InP/a-Ca0.7Si0.3O1.11N0.12 interface | dielectric-dependent PBE0 (remark: a learned potential made the glass; this method failed its lab check) | calculated insulator band gap 5.058 eV
InP/a-Ta0.9Sr0.1O1.71N0.43 interface | dielectric-dependent PBE0 (remark: a learned potential made the glass; this method failed its lab check) | calculated insulator band gap 4.357 eV
InGaAs2/a-Hf0.6Zr0.4O2 interface | dielectric-dependent PBE0 (remark: a learned potential made the glass; this method failed its lab check) | calculated insulator band gap 5.797 eV
amorphous Sc0.8Hf0.2O1.37N0.15 on GaN | dielectric-dependent PBE0 (remark: a learned potential made the glass) | calculated insulator band gap 5.037 eV
4H-SiC/a-B0.8Mg0.2O1.4 interface | dielectric-dependent PBE0 (remark: a learned potential made the glass) | calculated insulator band gap 8.943 eV
GaAs/a-Lu0.8Si0.2O1.6 interface | dielectric-dependent PBE0 (remark: a learned potential made the glass; this method failed its lab check) | calculated insulator band gap 6.092 eV
GaN/a-Tm0.7La0.3O1.5 interface | dielectric-dependent PBE0 (remark: a learned potential made the glass; 4f levels left out) | calculated insulator band gap 5.451 eV
monolayer MoSe2/a-NbO1.82N0.45 interface | dielectric-dependent PBE0 (remark: a learned potential made the glass; this method failed its lab check) | calculated insulator band gap 3.743 eV
amorphous TiZnO3 on GaN | dielectric-dependent PBE0 (remark: a learned potential made the glass) | calculated insulator band gap 4.879 eV
GaN/a-La0.8Dy0.2O1.5 interface | dielectric-dependent PBE0 (remark: a learned potential made the glass; 4f levels left out) | calculated insulator band gap 4.989 eV
GaN/a-Sr0.8Nb0.2O1.3 interface | dielectric-dependent PBE0 (remark: a learned potential made the glass) | calculated insulator band gap 5.031 eV
Si/a-Al0.7Ta0.3O1.54N0.17 interface | dielectric-dependent PBE0 (remark: a learned potential made the glass; this method failed its lab check) | calculated insulator band gap 6.074 eV